* HCOOH on Ir(211) with 1.6 hfac nm⁻² preadsorbed, 1.82 nm² cell, hfac: hexafluoroacetylacetonate: rev-vdW-DF2 closest O(ads)–Ir(surf) contact 2.12 angstrom, max. O-C bond length (adsorbate) 1.30 angstrom, d(C–H) in the adsorbate 1.10 angstrom, d(O–H) in the adsorbate 1.02 angstrom